compound; space group; system; theory; remark; ⁹¹Zr Fermi contact term A_iso [MHz]
monoclinic zirconia; -; pair made of substitutional N on the O site and substitutional Cl on the O site, charge -1, spin 1/2, on the O site with 4 Zr at a mean 2.21 Å and the O site with 3 Zr at a mean 2.09 Å, about C1 symmetry, nucleus: Zr with 7 O at 2.06 to 2.30 Å, 5.56 Å from the atom with the most spin; r2SCAN on HSE06 geometries; "hardly checked against measurements for such a metal; much of the isotropic part may be the PAW potential's error; the isotropic part is numerically unsure by about 3 MHz; the orbital term is left out, and may be large; the isotropic part lacks core polarization; in a test radical the isotropic part was over 25% off the all-electron value"; -4.73
HZO (HfZrO4); Pc, monoclinic; pair made of substitutional Si on the Hf site and substitutional Si on the Hf site, polar orthorhombic phase, Hf and Zr in alternate (001) planes, charge +1, spin 1/2, about C1 symmetry, nucleus: Zr with 7 O at 2.04 to 2.33 Å, 2.33 Å from the atom with the most spin; PBEsol on HSE06 geometries; "a lower, rearranged state exists; the isotropic part is numerically unsure by about 3 MHz; the isotropic part lacks core polarization"; 5.38